Compound  Symmetry  Case  Functional  Calculated direct gap E_g,dir [eV]  measured
ordered Cd0.25Zn0.75Se0.5Te0.5  #6  pressurized to 0.5 GPa  HSE06@PBE  1.448  -
AlIn2As3  #44  -  PBEsol  0.290  -
gamma-germanium(IV) nitride  #227  -  HSE06@PBE  3.389  -
ordered Mg0.25Cd0.75Te  #156  uniaxial strain ∥ [11-20]: +1%  LDA  0.927  -
potassium iodide (KI)  #225  -1.5% strain along [110], no Poisson relaxation  GW (G0W0@LDA)  6.055  unstrained KI (rocksalt, Fm-3m): band gap = 6.3 eV (80 K, direct, Γ15(3/2)-Γ1 interband threshold, optical absorption)
SnHfO4  #115  -  GW (G0W0@PBE)  3.043  -
AgSbNb2O7  #119  pressurized to 2.5 GPa  HSE06+D3(BJ)-ATM  2.327  -
SrBiO2I  Cmcm  -0.5% biaxial strain in the (010) plane  PBE0@PBE  5.028  -